DFT results

elementary step NiCl2* + H* → NiCl* + HCl* on Ni(111) by RPBE//rev-vdW-DF2 (remark: the saddle is only one stage's, and another may be higher; DFT didn't follow the whole path; the top lies below the separated reactants or products) -> activation barrier from the separately adsorbed reactants 1.43 eV
zinc(II) oxide, In-vacancy pair (InZn–VZn), most stable geometry for each charge state by hybrid DFT (HSE06) (remark: not checked against measurements) -> change in formation energy at a hydrostatic volume change of -1.5% (charge -1, Fermi level at the valence band top) 64 meV, change in formation energy at a hydrostatic volume change of +1.5% (charge -1, Fermi level at the valence band top) -89 meV, change in formation energy at -2% biaxial strain in the (001) plane (charge -1, Fermi level at the valence band top) 196 meV, change in formation energy at +2% biaxial strain in the (001) plane (charge -1, Fermi level at the valence band top) -316 meV, change in formation energy at -1% strain under uniaxial stress along [100] in the most favourable orientation (charge -1, Fermi level at the valence band top) 15 meV, change in formation energy at +1% strain under uniaxial stress along [100] in the most favourable orientation (charge -1, Fermi level at the valence band top) -56 meV
Si2H6 on I/Mo(321) at an I precoverage of 6.3 atoms/nm², 1.11 nm² surface supercell by RPBE//rev-vdW-DF2 (remark: the same calculation in rev-vdW-DF2 missed its lab check on clean surfaces; the layer rearranges into a higher form than its reference, and a lower one may exist; an adsorbate has partly split; an adsorbed state may be short-lived; it may split as it lands) -> adsorption energy (negative if bound) -0.09 eV, change in adsorption energy from the clean surface (positive if weaker) 1.78 eV
gallium(III) phosphide, Cr-on-Ga substitution (CrGa), charge -2, spin 5/2, about Td symmetry, nucleus: P with 4 Ga at 2.35 to 2.36 Å, 9.74 Å from the atom with the most spin, mean of 12 alike by PBEsol on HSE06 geometries -> net spin on the atom (in its Voronoi cell) 0.004 electrons
polar orthorhombic ZrO2 (space group Pca2₁), polar-phase (101) in-plane lattice, ε∥ = +1%, this phase in its lowest-energy epitaxial orientation by r2SCAN+rVV10 -> effective coordination number of Zr 6.7, mean bond length of Zr 2.152 Å, effective coordination number of O 3.4, mean bond length of O 2.151 Å
amorphous SiO_x (x = 1.5) in a supercell of composition Si44O66, reaction Si-O + H2 → Si-H + H-O of one molecule with one Si-O bond, one selected typical bond of 1.63 Å, first shell of 3 O and 1 Si around the attacked Si and 2 Si around the departing O, whose bond angle is 146° by r2SCAN+rVV10 (remark: this method missed its lab check on reaction energies; the glass is a bond-switching model) -> reaction energy (from the free gas and the empty glass, negative if favourable) 1.66 eV
an O vacancy near the interface of SiO2 on Ge(001), 0.4 Å into the Ge from interface 2, at a site bonded to 2 Ge by hybrid DFT (HSE06) (remark: one site in one model; one charge is only metastable; this method missed its lab check) -> transition level above valence band of amorphous SiO2 (0/-2) 4.91 eV, transition level below conduction band of amorphous SiO2 (0/-2) 2.56 eV
Ge(100)-(2×1), with one H on each dimer atom, etch step (*Ge)2(*GeH)GeF + HCl(g) → (*Ge)2GeClF + *GeH2 (HCl breaking the Ge-Ge dimer bond), 1.28 nm² cell by transition-state theory on HSE06-D3(BJ)//r2SCAN+rVV10 with a ωB97M-V cluster correction (remark: r2SCAN+rVV10 missed its lab check on barriers) -> log10 of the rate constant of crossing the barrier in s⁻¹ (from the adsorbed state, 25 °C) -15.7, log10 of the rate constant of crossing the barrier in s⁻¹ (from the adsorbed state, 250 °C) -3.5, log10 of the rate constant of crossing the barrier in s⁻¹ (from the adsorbed state, 600 °C) 3.1
aluminum nitride, Sc-Ti pair (ScAl–TiAl), charge -1, spin 1, about Cs symmetry, nucleus: N with 2 Al at 1.81 Å, 1 Ti at 2.03 Å and 1 Sc at 2.05 Å, 2.03 Å from the atom with the most spin by PBEsol on HSE06 geometries -> isotropic ¹⁴N hyperfine coupling a -2.77 MHz, axial ¹⁴N hyperfine coupling b (A∥ = a + 2b) -0.51 MHz, quadrupole coupling eQVzz/h of ¹⁴N 0.68 MHz, net spin on the atom (in its Voronoi cell) 0.062 electrons
SiO2(101) (α-cristobalite) with a surface Cl density of 4.9 nm⁻², recoil ejection of SiCl from the surface, surface-normal impulse toward the vacuum on all of SiCl, linked to the slab by 3 Si–O bonds, its Si located 1.88 Å below the uppermost atom, 1.63 nm² cell at 0 K by r2SCAN molecular dynamics (remark: not checked against measurements; a weaker kick already tears the group apart; the threshold for a recoil of one of its atoms alone could be quite different) -> threshold recoil energy 38.0 eV, ratio of the threshold recoil energy to the frozen-atom removal energy 2.41
anatase titania, S hopping between interstitial positions, path: the lowest for long-range travel, charge +2 by DFT (r2SCAN) (remark: not checked against measurements) -> lowest principal value of the saddle's elastic dipole less the ground state's orientation average (positive if it expands the crystal) -2.6 eV, middle principal value of the saddle's elastic dipole less the ground state's orientation average (positive if it expands the crystal) 3.2 eV, highest principal value of the saddle's elastic dipole less the ground state's orientation average (positive if it expands the crystal) 6.8 eV
amorphous indium-gallium oxide (1:2 In:Ga), O atom (neighbours Ga at 1.82 Å (which has 4 O), Ga at 1.87 Å (4 O), In at 2.14 Å (5 O)), sample 7, generated by quenching, no defect introduced by HSE06 ΔSCF on r2SCAN geometries (remark: not checked against measurements; a learned potential made the glass) -> core-level O 1s binding-energy shift (relative to its element's mean in the defect-free film) -0.04 eV
amorphous indium-gallium oxide (1:5 In:Ga), O atom (bonded to 1 In and 2 Ga; 3.84 Å from the defect) at interstitial H (charge -1; as H on metal; nearest metals Ga at 1.6 Å, Ga at 2.9 Å, In at 3.4 Å, In at 3.4 Å and Ga at 3.5 Å) by DFT (r2SCAN) (remark: such values missed their lab check; a learned potential made the glass; usually not the lowest form at this charge) -> quadrupole coupling C_Q of ¹⁷O 6.05 MHz, field-gradient asymmetry η 0.48
Pca2₁ HfO2 with 6.25% Y on cation sites and 3.12% H on anion sites, mechanically free, single SQS configuration Hf30Y2O62H2, uniform polarization flip, spacer layers turn polar and polar layers turn into spacers by DFT-PBEsol (remark: not checked against measurements; another path to the same state is lower) -> switching barrier 97.2 meV per formula unit
a Ga vacancy near the interface of pseudomorphic Al0.5Ga0.5N on GaN(0001), 6.2 Å into the GaN from interface 1, the Ga face, (0001), of GaN against Al0.5Ga0.5N, at a site bonded to 4 N by hybrid DFT (HSE06) (remark: one site in one model; this method missed its lab check) -> vertical level above valence band of GaN (charge 0 to -1) 1.83 eV, relaxation energy after the vertical transition (charge 0 to -1) 0.45 eV, vertical level above valence band of GaN (charge -1 to 0) 0.90 eV, relaxation energy after the vertical transition (charge -1 to 0) 0.49 eV, mass-weighted displacement ΔQ between the charge states (0/-1) 1.7 amu^½ Å
β-gallia (C2/m), Be-vacancy pair (BeGa–VGa), charge -1, spin 1/2, on the Ga site with 4 O at a mean 1.84 Å and the Ga site with 6 O at a mean 2.00 Å, about C1 symmetry, nucleus: Ga with 4 O at 1.80 to 1.97 Å, 2.78 Å from the atom with the most spin by PBEsol on HSE06 geometries (remark: this charge is never the stable one; the ground state is unsure; the isotropic part lacks core polarization) -> isotropic ⁶⁹Ga hyperfine coupling a -46.0 MHz, axial ⁶⁹Ga hyperfine coupling b (A∥ = a + 2b) 1.98 MHz
H_i defect in amorphous In-Ga oxide, cation ratio In:Ga = 2:1, Fermi level at the conduction band edge, relative to ½H2 by HSE06 (relaxed in HSE06) (remark: a learned potential made the glass; the activation energy is too high, to judge by measurements) -> standard deviation over samples of the lowest formation energy plus long-range migration barrier (charge +1) 0.08 eV
bare ruthenium (0001) substrate, band of the symmetric Ru-N stretch of N bonded to two C and two Ru (mixed with the motion of the slab's own bonds; one mode per cell) at the reacting site before the step NMe2* → NMe* + CH3* (earlier: NMe2 is adsorbed alone), 1.0 nm² supercell by DFT-PBEsol -> mean length of the stretching bonds 2.118 Å
SiCH2CHCH2/NiSi(010) (Ni/Si-terminated, axis convention b < a < c) by RPBE//rev-vdW-DF2 (remark: the same calculation in rev-vdW-DF2 missed its lab check) -> formation energy (against CH4(g), SiH4(g) and H2(g)) 2.55 eV
the gas-phase ligand exchange Al(CH3)F2 + Al(CH3)3 → Al(CH3)2F + Al(CH3)2F by r2SCAN-D4//ωB97X-D3(BJ) (remark: not checked against measurements) -> reaction enthalpy at 298 K -13.5 kJ/mol
ordered Mg0.75Cd0.25Te (P-43m), Ir-on-Mg substitution (IrMg), ordered alloy by DD-RSH-CAM -> distance from the Ir atom to its nearest neighbour, Te (charge -1) 2.66 Å, displacement of the Ir atom from the lattice site (charge -1) 0.30 Å
titanium monosilicide (Pnma), Os diffusing by the vacancy mechanism, substituting for Ti, with an Ti vacancy partner, cell setting b < c < a, rich conditions bounded by the elemental phases or by spontaneous vacancy formation, other compounds neglected by DFT (r2SCAN) (remark: this method missed its lab check; diffusion in real samples may be far faster) -> activation energy of diffusion with equilibrium vacancies (Ti-rich) 6.18 eV, activation energy of diffusion with equilibrium vacancies (Si-rich) 4.57 eV
[Bi(C4H3O6)(H2O)3] species in an aqueous medium, roughly octahedral, singlet, ligand bound by 1 alcohol O and 2 carboxyl O, protonated at alcohol O; ligand, in any protonation state: L-tartrate by B3LYP-D4/C-PCM with 12 explicit outer waters -> mean bond length from Bi to the ligand's alcohol O 2.210 Å, mean bond length from Bi to the ligand's carboxyl O 2.379 Å, mean bond length from Bi to water 2.530 Å, number of hydrogen bonds donated to the outer waters 5, number of hydrogen bonds accepted from the outer waters 6
α-Ga2O3 (R-3c) doped with Ta on 3.12% of the Ga sites (1.3×10²¹ cm⁻³), neutral-dopant supercell, cell held at the pristine r2SCAN lattice, point symmetry 1 at the site, spin-orbit coupling omitted by LAK on r2SCAN geometries (remark: not checked against measurements; another form is close in energy, and other methods may prefer it) -> shift of the valence band edge on doping (aligned at the host's cores) -0.063 eV, spectral weight kept by the valence band edge 95 %, share of the valence band edge on Ta 0.1 %, spin splitting of the valence band edge (minority minus majority) 0.005 eV, shift of the conduction band edge on doping (aligned at the host's cores) 0.034 eV, spectral weight kept by the conduction band edge 94 %
a-In–Ga–Zn–O with cation ratio In:Ga:Zn = 4:2:3, O atom (bonded to 2 In and 1 Zn; 3.70 Å from the defect) at an O vacancy (charge +2; the missing O was bonded to 4 In; nearest metals In at 2.3 Å, In at 2.5 Å, In at 2.6 Å, Zn at 3.2 Å and In at 3.4 Å) by DFT (r2SCAN) (remark: such values missed their lab check; a learned potential made the glass) -> quadrupole coupling C_Q of ¹⁷O 4.99 MHz, field-gradient asymmetry η 0.33
a-In–Ga–Zn–O with cation ratio In:Ga:Zn = 2:3:1, Ga atom (bonded to 5 O; 3.18 Å from the defect) at an O vacancy with one H 6.0 Å away (charge -1; as H on metal; the missing O was bonded to 1 In and 2 Ga; the metals nearest to the vacant site are In at 2.0 Å, Zn at 2.3 Å, Ga at 2.5 Å, Ga at 3.0 Å and In at 3.1 Å) by DFT (r2SCAN) (remark: not checked against measurements; a learned potential made the glass; it may ionize in a larger cell; metals trap two of the electrons, and in HSE06 such forms are almost never as stable as charge +1; without the cell's charged background, about 0.2 eV higher per unit of positive charge; with the core hole its sign may differ) -> initial-state Ga 1s binding-energy shift (relative to its element's mean in the defect-free film) -0.53 eV, initial-state Ga 1s binding-energy shift (relative to the same atom without the defect) 0.09 eV
a-In–Ga–Zn–O with cation ratio In:Ga:Zn = 1:2:1, O atom (bonded to 3 Ga; 3.85 Å from the defect) at interstitial H (charge +1; as a hydroxyl; nearest metals Ga at 2.5 Å, Ga at 2.5 Å, Zn at 2.9 Å, In at 3.0 Å and In at 3.9 Å) by HSE06 on r2SCAN geometries (remark: such values missed their lab check; a learned potential made the glass) -> quadrupole coupling C_Q of ¹⁷O 5.99 MHz
gaseous Cd2Br4 in the saturated vapor over solid CdBr2, P63mc, layered, Z(primitive) = 2 by PBE0-D4//rev-vdW-DF2 (remark: the same calculation in rev-vdW-DF2 missed its lab check on differences between like compounds; melting and decomposition are ignored) -> mole fraction (at the temperature where the vapor pressure is 1 Torr) 0.0044
rhodium silicide (Pnma), bound Cl–vacancy pair, with the vacancy on the Rh site,, Cl coordinated by 4 Si and 1 Rh, vacancy formation energy included, Cl referenced to Cl2 gas and removed Rh to elemental Rh by r2SCAN+rVV10 on rescaled r2SCAN geometries (remark: not checked against measurements) -> solution energy (without zero-point energy) 4.05 eV, solution energy (with zero-point energy from r2SCAN) 4.08 eV
amorphous InGaZnO4, In atom (with a share of the trapped electrons; neighbours O at 2.14, 2.18, 2.30 and 2.32 Å; nearest metal Ga at 2.61 Å; 1.52 Å from the defect) at an O vacancy with one H 2.6 Å away (charge -1; as H on metal; the missing O was bonded to 1 In, 1 Ga and 1 Zn; the metals nearest to the vacant site are In at 1.5 Å, Ga at 1.6 Å, Ga at 2.6 Å, Ga at 3.5 Å and Ga at 3.6 Å) by DFT (r2SCAN) (remark: a learned potential made the glass; the structure isn't a minimum in HSE06; metals trap two of the electrons, and in HSE06 such forms are almost never as stable as charge +1) -> gain of s electrons in the atom's sphere (relative to the same atom without the defect) 0.12
bixbyite indium sesquioxide (Ia-3), Zn-Zn pair (ZnIn–ZnIn), charge -1, spin 1/2, on the In site with 6 O at a mean 2.18 Å and the In site with 6 O at a mean 2.19 Å, about C1 symmetry, nucleus: Zn with 6 O at 2.07 to 2.25 Å, part of the defect, 2.07 Å from the atom with the most spin by hybrid DFT (HSE06) (remark: this charge is never the stable one; the sign means little, as η is near 1) -> quadrupole coupling eQVzz/h of ⁶⁷Zn 10.4 MHz, field-gradient asymmetry η 0.98
clean α-Al2O3(0001), reaction Al* + 3 HCl(g) + 2 NMe3(g) → Al vacancy holding 3 H + AlCl3(NMe3)2(g) at a top Al atom (originally bonded to 3 O), surface unit cell of 1.37 nm² by RPBE//r2SCAN+rVV10 (remark: not checked against measurements) -> overall reaction energy per atom removed -2.56 eV